PBEsol ΔSCF on r2SCAN+rVV10 geometries gives a surface Zn atom (bonded to 4 O, and to I of the adsorbate; 1.1 Å below the adsorbate-free surface's top heavy atom) beside the adsorbed product of the step O-H* + SnI4 → O-SnI3* + HI on hydroxylated wurtzite ZnO(0001), with 5.6 bridging OH per nm² (coverage 0.92 per nm²) (remark: its lab check passed, but had no case like this; the slab has an unscreened polarization field; the slab's own field lowers the top's lines by roughly 0.2 eV against the substrate's; the product may have lower forms) a zinc 2p3/2 core-electron binding energy shift (ΔCEBE) from the same level in the substrate of 0.30 eV.